DFT results

1. Bi2In5Te(110) surface (I4/mcm): RPBE (remark: relaxed again to a c axis 10% longer than its try's) ΔE_CO* (RPBE) -0.03 eV, ΔE_COOH* (RPBE) 0.06 eV, DFT-RPBE adsorption energy of CO relative to that of COOH -0.09 eV
2. AlGeTe3 (R-3): HSE06 average volume per atom 32 Å3/atom
3. CuC3N7H2 (P2_1/c): r²SCAN+rVV10 elongation of the Wulff shape 1.06, flatness of the equilibrium crystal habit 1.86, surface area fraction of the dominant form on the equilibrium crystal shape 43 %, ⟨γ⟩_Wulff 0.38 J/m², nanoparticle formation energy (size 5 nm) 0.172 eV atom⁻¹, Wadell sphericity of the Wulff polyhedron 0.84
4. AsGa: r²SCAN K0 72 GPa [expt.: bulk modulus = 74.8 GPa (zincblende)]
5. Cl2F5Hg2Rb3 (I4/mmm): r²SCAN average volume per atom 22 Å3/atom
6. PrSn2 (Cmmm): r²SCAN D_calc 7.31 g/cm³, signed distance to the hull of all other phases (positive above) 0 meV/atom, electronic DOS g(EF) 0.40 per eV per atom
7. CsI3P (P2_1/c): r²SCAN+rVV10 K0 10 GPa
8. orthorhombic perovskite InLaO3: r²SCAN static dielectric constant ε0 25 [expt.: static permittivity = 39 (perovskite)]
9. MnN32Ta15Zn8 (P1): HSE06 calculated band gap 0.0 eV
10. Au4MgPd4(301) surface (I4/mmm), slab: large: the study of adsorption in BEEF-vdW (on RPBE's structures) BEEF-vdW error estimate for E_ads(O) 0.26 eV, BEEF-vdW uncertainty in the adsorption energy of OOH 0.33 eV, BEEF-vdW ensemble uncertainty in the adsorption energy difference between O and OOH 0.17 eV
11. F9K2Nb3 (C2/m): r²SCAN formation energy from the elements -3.0 eV atom⁻¹
12. hexagonal close-packed Os: r²SCAN+rVV10 formation energy from the elements 0.0 eV atom⁻¹
13. Mn4Sc4Si7 (I4/mmm): r²SCAN average volume per atom 15 Å3/atom
14. cubic perovskite KO3Pa: r²SCAN calculated minimum direct band gap 3.71 eV
15. C54HfTi26Zr27 (P-1): r²SCAN average volume per atom 12 Å3/atom
16. IrTe2(001) surface (C2/m): r²SCAN γ_surf 0.7 J/m²
17. zeta-Nb2O5: HSE06 (remark: without LO-TO splitting) maximum zone-center phonon frequency (no LO-TO splitting) 966 cm^-1 [expt.: highest zone-centre phonon = 935 cm⁻¹ (B, 298 K)]
18. TaFeGe (P-62m): r²SCAN largest site-resolved magnetic moment 2.28 μ_B, spontaneous magnetization 0.00 T, magnitude of the spin polarization at the Fermi level 0.00 %, energy advantage of parallel spin alignment over the best alternative arrangement -102 meV per magnetic atom
19. Ag4Ce3Sn4(121) surface (Immm): r²SCAN r2SCAN molecular adsorption energy of NH3 -1.05 eV
20. Mg2CdSeS2 (Cmc21), interstitial Ga: the study of a defect (r²SCAN+rVV10, against HSE06's band edges) defect formation energy for a midgap Fermi level, minimized over the allowed atomic chemical potentials 1.56 eV, interstitial formation energy at mid-gap (elemental reference) 1.56 eV
21. Ag8F28Sc4Zn3Zr (P1): r²SCAN modulus of elasticity in shear 21 GPa, Young's modulus 55 GPa
22. AgGaTe3Zn (I-42d): r²SCAN+rVV10 D_calc 5.88 g/cm³, signed distance to the hull of all other phases (positive above) 10 meV/atom, cohesive energy of the solid 2.94 eV atom⁻¹
23. K16S16Se8Si7Ti (Cm): r²SCAN+rVV10 magnetic moment 0.0 μ_B/atom
24. PrRbTe4 (P4/nbm): r²SCAN D_calc 5.41 g/cm³, signed distance to the hull of all other phases (positive above) -2 meV/atom
25. Co4FeNi8 (I4/m): r²SCAN D_calc 9.10 g/cm³, signed distance to the hull of all other phases (positive above) 23 meV/atom, cohesive energy of the solid 4.71 eV atom⁻¹, electronic DOS g(EF) 0.67 per eV per atom
26. TcCo5Al4 (P4/mmm): r²SCAN formation energy from the elements -0.4 eV atom⁻¹
27. CdCu2GeS3Se (Cm), neutral S vacancy defect: r²SCAN vacancy-induced Δμ_tot 0.00 μ_B
28. HgMgP4Sn2 (I-4), H interstitial defect: the study of a defect in DD-RSH-CAM (with r²SCAN+rVV10's lattice and size correction) H⁺ interstitial formation energy for EF at the top of the valence band (DD-RSH-CAM, chemical potential set by H2 gas) 0.28 eV
29. lithiowodginite (LiO8Ta3): r²SCAN+rVV10 K0 126 GPa
30. Ag4Se5Sn (I4/m): r²SCANh calculated band gap 0.0 eV
31. ZrGeSb (P4/nmm): r²SCAN+rVV10 K0 109 GPa
32. GeI2Th2(0001) surface (R-3m): rVV10 γ_surf 0.1 J/m²